Task: estimate the DD-RSH-CAM result for Nb replacing In (Nb<sub>In</sub>) in ZnInGaO<sub>4</sub> (No. 160).
Answer: distance from the Nb atom to its nearest neighbour, O (charge +2) 1.95 Å, displacement of the Nb atom from the lattice site (charge +2) 0.09 Å, distance from the Nb atom to its nearest neighbour, O (charge +1) 2.05 Å and displacement of the Nb atom from the lattice site (charge +1) 0.03 Å